Calculated properties

Within r²SCAN+U+rVV10, Mn(SO4)2(110) (space group C2/m, No. 12) (terminated by O over O and S) is found to have an outward displacement of the outermost O atoms relative to the slab centre of 0.01 Å. Within r2SCAN, the (01-15) surface of Ni3Ir2 (space group R-3m) (ending in Ni3Ir2 over Ni3Ir2) is found to have an outward displacement of the outermost Ir atoms relative to the slab centre of -0.01 Å.